Simulation summary

hybrid DFT (HSE06) run on CuAgO2 (space group P21/c, No. 14) finished: calculated energy gap = 0.98 eV
DFT (LDA) run on GaSc3 (space group Pm-3m, No. 221) finished: electronic density of states near the Fermi level (within about 0.4 eV) = 1.344 states/eV per atom
hybrid DFT (HSE06) run on (110) SnInI3 surface (space group C2/m, No. 12), 12.9 Å film finished: ionization potential (IP) = 5.91 eV
AM05 run on (001) Zn3Ni4Mn2 surface (space group C2/m, No. 12), 7.4 Å film finished: electronic density of states near the Fermi level (within about 0.2 eV) = 0.660 states/eV per atom, spin polarization near the Fermi level = -23.31 %, maximum local spin moment = 3.013 μB